Ba2PI [R-3m] by DFT-PBEsol → volume 38.7 Å³/atom
BaSrTa2O7 [Immm], substitutional N impurity at the O site (NO) (site 4 of 5), 1 out of 28 by DFT-r2SCAN → lattice constant a 4.009 Å, lattice constant b 7.847 Å, lattice constant c 20.25 Å, mean distance from the doped site to its 2 nearest neighbours 2.039 Å, change in volume per atom 0.290 %
BaAu3Si [P21/m] by DFT-PBEsol → density of states within about 0.4 eV of the Fermi level 0.372 states/eV per atom
ZrCd [P4/nmm], (001) slab, d_slab = 8.9 Å by DFT-r2SCAN → density of states within about 0.2 eV of the Fermi level 1.403 states/eV per atom
YScN2 [C2/m], (010) slab, d_slab = 9.9 Å by DFT-r2SCAN → ionization energy 3.23 eV
Au4Ag5 [I4/mmm], (100) slab, d_slab = 8.6 Å by mBEEF (remark: doubtful: it includes the strain energy of another functional's geometry) → surface energy 0.87 J/m2
CdZn7O8 [Pmm2], neutral vacant Zn site (VZn) (site 4 of 4), 32-atom cell, μ_i = μ_i(pure element) by MACE-MPA-0 (machine-learned potential) → formation energy 4.77 eV
U2Fe2Sn [P4/mbm], (100) slab, d_slab = 7.2 Å by DFT-r2SCAN (remark: doubtful) → net magnetic moment 0.46 μB/atom
CuGePS [R3m], (11-20) slab, d_slab = 3.7 Å by DFT-PBEsol → ionization energy 5.46 eV
GaAlAsSb [Pmm2], (100) slab, d_slab = 10.5 Å by r2SCAN+D3(BJ)-ATM → electron affinity 4.23 eV
RbNa2SbO4 [I-42m] by DFT-HSE06 (remark: doubtful) → hole mass (harmonic mean over directions) 3.348 m_e
BaMgAg2V2O8 [P-3], substitutional Zr impurity at the vanadium site (Zr_{V}), with 25% zirconium by r2SCAN+D3(BJ) → theoretical widest gap near the Fermi level 2.501 eV, theoretical gap between filled and empty levels 0.000 eV
Ag4CdGe2S7 [Cc], substitutional Ga impurity at the Ge site (GaGe) (site 1 of 2), 1 out of 4 by DFT-r2SCAN → substitution energy -0.24 eV
LaRh2Si2N [I4/mmm], (100) surface, 6.0 Å film by WC → work function 3.65 eV
Ag2ZnSiTe4 [I-42m] by DFT-r2SCAN → lattice constant a 6.085 Å, lattice constant c 12.95 Å
CrNbCN [P4/mmm], H substituting for N, 1 in 8 by DFT-r2SCAN → lattice constant a 3.114 Å, lattice constant c 4.239 Å, mean distance from the doped site to its 6 nearest neighbours 2.240 Å, change in volume per atom -0.012 %